First-principles data

Q: What does DD-PBE0 on HSE06 geometries give for a C_O-Cl_O pair in α-Al2O3 (space group R-3c) (charge 0, spin 1/2, about C1 symmetry, nucleus: Al with 5 O at 1.84 to 2.22 Å and 1 C at 1.97 Å, 1.97 Å from the atom with the most spin)?
A: The ²⁷Al CQ is -12.3 MHz and the spin density integrated over the atom's Voronoi cell is 0.020 electrons.

Q: What does r2SCAN on HSE06 geometries give for Li on Al's site next to Zn on Al's site in wurtzite AlN (space group P63mc) (charge -1, spin 1, about Cs symmetry, nucleus: Al with 4 N at 1.86 to 1.91 Å, 4.63 Å from the atom with the most spin, mean of 4 alike)?
A: The ²⁷Al CQ is 4.52 MHz and the spin density integrated over the atom's Voronoi cell is -0.003 electrons.